Simulation summary

1. Mo2AsS2 in P2_1/m: PET-OMAD-S (machine-learned potential) bulk elastic modulus 105 GPa